DFT results

crystal  system  functional  remark  E_B(Sb 3d5/2) (adsorbate-free surface E_vac = 0, calibrated to one experimental line) [eV]
SiO₂(101) (α-cristobalite, single SiOH: 4.9 nm⁻²)  Sb atom (in C10H28GeO2SbSi2; bonded to 2 Si and Ge) of the adsorbed product of the step O-Ge(OEt)3* + Sb(SiMe3)3 → O-Ge(OEt)2(Sb(SiMe3)2)* + SiMe3(OEt) (earlier: Ge(OEt)4 binds at O-H and loses OEt as EtOH), 0.61 nm⁻² coverage  PBEsol ΔSCF on r2SCAN+rVV10 geometries  its lab check passed, but had no case like this; its calibration, in a metal, may not carry over; the product may have lower forms; less sure, as electrons probably drifted into a level that the hole pulls down  534.05